pyrochlore Mn2Sc2O7, (110) facet, outermost layer a half layer of O, subsurface a half layer of MnSc, a half layer of O and MnScO3
functional: r²SCAN+U
outer atoms move out from slab middle (O): -0.16 Å

KNiPO4·H2O in Pmn21, (110) facet, outermost layer H, subsurface O and O
functional: r²SCAN+U
outer atoms move out from slab middle (H): -0.27 Å

CsDyMo2O8 in P2/c, (100) facet, outermost layer a half layer of Cs, subsurface O
functional: DFT-r2SCAN
outer atoms move out from slab middle (Cs): -0.43 Å

CaVO3 in P-1, (001) surface, ending in Ca over 3 O
functional: r²SCAN+U
outer atoms move out from slab middle (Ca): -0.42 Å

SrCoGa4 in Pmma, (001) facet, outermost layer Sr, subsurface 2 Ga
functional: DFT-r2SCAN
outer atoms move out from slab middle (Sr): -0.10 Å

Bi2CuSnS5 in Cmc21, (010) facet, outermost layer SnS2, subsurface Bi
functional: DFT-r2SCAN
outer atoms move out from slab middle (Sn): -0.06 Å

Sr2Pd2Ge in Fdd2, (010) facet, outermost layer a half layer of Ge, subsurface Sr
functional: DFT-r2SCAN
outer atoms move out from slab middle (Ge): -0.31 Å

L12-ordered CuAu3, (110) facet, outermost layer a half layer of Au, subsurface CuAu
functional: DFT-r2SCAN
outer atoms move out from slab middle (Au): -0.15 Å

trititanium pentoxide (Ti3O5) in C2/m, (100) facet, outermost layer 2 O, subsurface 2 Ti
functional: DFT-r2SCAN
outer atoms move out from slab middle (O): -0.10 Å

Bi6WO12 in R-3, (11-20) facet, outermost layer Bi, subsurface O and BiO
functional: DFT-r2SCAN
outer atoms move out from slab middle (Bi): -0.14 Å

Ca2TiO4 in Pnma, (010) facet, outermost layer a half layer of Ca, subsurface O
functional: DFT-r2SCAN
outer atoms move out from slab middle (Ca): -0.30 Å

2H-tin disulfide in P-3m1, (0001) facet, outermost layer S, subsurface Sn
functional: r²SCAN+rVV10
outer atoms move out from slab middle (S): 0.00 Å

Au2Al in Pnnm, (021) facet, outermost layer Au2Al, subsurface Au
functional: DFT-r2SCAN
outer atoms move out from slab middle (Al): -0.25 Å

Zn4P6N12S in I-43m, (110) surface, ending in half a plane of P over 2 N
functional: DFT-r2SCAN
outer atoms move out from slab middle (P): 0.09 Å

LaCoAl4 in Pmma, (101) facet, outermost layer a half layer of Al, subsurface La
functional: DFT-r2SCAN
outer atoms move out from slab middle (Al): -0.09 Å

Ba4O3 in R-3m, (01-12) facet, outermost layer Ba, subsurface a half layer of O, Ba and O
functional: r²SCAN+rVV10
outer atoms move out from slab middle (Ba): 0.31 Å